First-principles data

When a full inhibitor layer of octylphosphonic acid (bound by OctPO3H2 → PC8H18O3* + ½ H2) on bare Ru(0001) surface (surface cell area 1.57 nm², 5.7 molecules nm⁻²) is calculated with r2SCAN+rVV10, the maximum pinhole diameter after loss of the most weakly bound molecule is 0.5 Å.